Calculated properties

[r2SCAN+rVV10] Pt3 S4 Th1 in No. 223: total magnetic moment per atom = 0.00 μB per atom
[r2SCAN] Al19 Cu11 Mg3 Te37 in No. 1: total magnetic moment per atom = 0.00 μB per atom
[r2SCAN] Ir1 Np1 P1 in No. 109: total magnetic moment per atom = 0.00 μB per atom
[r2SCAN] Ca3 N8 P2 Si2 in No. 81: total magnetic moment per atom = 0.00 μB per atom
[PBE] tetragonal WSi2: total magnetic moment per atom = 0.00 μB per atom
[PBE] Ca1 Lu3 N2 O2 in No. 123: total magnetic moment per atom = 0.00 μB per atom
[r2SCAN+U] Ba2 Bi1 Ni1 O6 in No. 225: total magnetic moment per atom = 0.10 μB per atom
[r2SCAN] Dy2 Ge5 Ru3 in No. 128 (remark: 4f moments left out): total magnetic moment per atom = 0.00 μB per atom